Calculated properties

crystal  symmetry  system  method  result
orthorhombic P<sub>4</sub>S<sub>3</sub> (tetraphosphorus trisulfide)  Pnma  (450) slab  r2SCAN+rVV10  surface energy 0.16 J/m^2
(102) tetragonal AgCu<sub>2</sub>SbSe<sub>4</sub> surface  I-42m  -  r²SCAN  surface energy 0.30 J/m^2
(102) orthorhombic KY(SeO<sub>3</sub>)<sub>2</sub> surface  Pnma  -  r²SCAN  surface energy 0.41 J/m^2
rock-salt magnesium sulphide  -  -  MPB, on r2SCAN+rVV10 with the gap of HSE06  smallest centre-to-centre separation of a waveguide pair at λ = 633 nm 848 nm